First-principles data

hexagonal Se1 Zr2 (No. 194) by r2SCAN meta-GGA => product λ⟨ω²⟩ of EPC constant and mean square phonon frequency 105.3 meV², ω_log (r2SCAN, with any SOC correction) 15.9 meV
orthorhombic B4 Mn2 Mo1 (No. 71) by r2SCAN meta-GGA => imaginary part of the interband dielectric function averaged over 800–2500 nm 33.3, average 700–1350 nm optical absorption per particle volume for a small spherical nanoparticle in water 5.0 μm² per μm³, average 400–700 nm optical absorption per particle volume for a small spherical nanoparticle in water 13.4 μm² per μm³
monoclinic O3 Pb2 (No. 14) by Boltzmann equation in r2SCAN => Wigner coherence term as a fraction of the total lattice thermal conductivity at room temperature (r2SCAN, Boltzmann transport) 19.19 %, lattice thermal conductivity anisotropy κ_max/κ_min at room temperature (r2SCAN) 1.22, lattice thermal conductivity along the least conductive direction at room temperature (r2SCAN) 1.75 W/mK, mean relative phonon linewidth at room temperature (r2SCAN) 3.6 %, average κL at room temperature (BTE, r2SCAN) 1.99 W/mK
rhombohedral Al1 O3 Sb1 (No. 148) by r2SCAN+rVV10 => enthalpy of formation -2.41 eV per atom
AlAsO4 (P3121) by r2SCAN+rVV10 => r2SCAN phonon thermal conductivity in the a direction at room temperature from Boltzmann transport theory 4.05 W/mK, r2SCAN lattice thermal conductivity κL in the b direction at room temperature from the phonon Boltzmann equation 4.05 W/mK, κL,c(300 K) from DFT (r2SCAN) + phonon BTE 8.06 W/mK, MFP below which phonons contribute 50% of κ_lat at room temperature (r²SCAN, BTE) 35.4 nm, isotope-pure κph at room temperature, averaged over directions (BTE, r2SCAN) 5.38 W/mK, 4ph scattering rate Γ_4ph normalised by the total rate for heat-carrying modes at room temperature (BTE with r2SCAN force constants) 23.5 %
vacancy-ordered double perovskite Rb2PtCl6 (Fm-3m) by HSE06 hybrid DFT => calculated energy gap 3.43 eV
monoclinic Ge1 O5 Sr1 Zr1 (No. 15) by r2SCAN meta-GGA => calculated energy gap 4.30 eV
monoclinic S1 Sc2 Se2 (No. 12) by r2SCAN meta-GGA => calculated density 4.02 g/cm³, signed distance to the hull of all other phases (positive above) 8 meV atom⁻¹, E_coh per atom 5.24 eV per atom